GGA-PBEsol gives CrSb2 (Pnn2) a longest distance from Cr to its first shell of neighbours of 2.690 Å.

GGA-PBE predicts that NbCr2Si6 (C222) (+2% biaxial strain in the (001) plane) has a longest distance from Cr to its first shell of neighbours of 2.734 Å and a strain normal to the (001) plane of -0.905 %.

GGA-PBEsol gives CuCrO2 (C2/m) (-1% biaxial strain in the (001) plane) a longest distance from Cr to its first shell of neighbours of 1.967 Å and a strain normal to the (001) plane of 0.619 %.

GGA-PBE gives PtCrO2 (C2/m) (+3% uniaxial strain along [001]) a longest distance from Cr to its first shell of neighbours of 1.994 Å and a mean transverse strain of -1.076 %.

GGA-PBE predicts that PdCrO2 (C2/m) (-1.5% uniaxial strain along [010]) has a longest distance from Cr to its first shell of neighbours of 1.983 Å and a mean transverse strain of 0.361 %.

GGA-PBEsol predicts that HfZrCrN3 (Imm2) (at 2 GPa) (remark: doubtful) has a longest distance from Cr to its first shell of neighbours of 1.766 Å and a change in volume of -0.730 %.

GGA-PBEsol predicts that CrNbS4 (Cmmm) (-0.75% biaxial strain in the (001) plane) has a longest distance from Cr to its first shell of neighbours of 2.332 Å and a strain normal to the (001) plane of 0.643 %.

GGA-PBEsol gives MoCrSb4 (P2/m) (-1.5% biaxial strain in the (001) plane) a longest distance from Cr to its first shell of neighbours of 2.689 Å and a strain normal to the (001) plane of 1.066 %.

rev-vdW-DF2 gives CrPS4 (C2/m) (-1.5% biaxial strain in the (001) plane) a longest distance from Cr to its first shell of neighbours of 2.414 Å and a strain normal to the (001) plane of 1.382 %.

GGA-PBEsol predicts that CrTiCN (Cm) (+1% biaxial strain in the (001) plane) has a longest distance from Cr to its first shell of neighbours of 2.110 Å and a strain normal to the (001) plane of -0.565 %.

GGA-PBE gives CrMoN2 (Pmm2) (-1% biaxial strain in the (001) plane) a longest distance from Cr to its first shell of neighbours of 2.082 Å and a strain normal to the (001) plane of 0.612 %.

GGA-PBEsol predicts that CrFe2 (Fmmm) has a longest distance from Cr to its first shell of neighbours of 2.425 Å.

GGA-PBEsol gives CrTaS4 (Cmmm) (+1.5% uniaxial strain along [010]) a longest distance from Cr to its first shell of neighbours of 2.414 Å and a mean transverse strain of -0.212 %.

GGA-PBEsol gives ordered CrSe0.5Te0.5 (Amm2) (-1.5% biaxial strain in the (100) plane) a longest distance from Cr to its first shell of neighbours of 2.771 Å and a strain normal to the (100) plane of 1.840 %.

GGA-PBE gives W2MoCrN4 (Cm) (+1.5% biaxial strain in the (100) plane) (remark: doubtful) a longest distance from Cr to its first shell of neighbours of 2.223 Å and a strain normal to the (100) plane of -0.855 %.

GGA-PBE gives Na2InCrO4 (C2/m) (-0.75% biaxial strain in the (001) plane) a longest distance from Cr to its first shell of neighbours of 2.067 Å and a strain normal to the (001) plane of 0.405 %.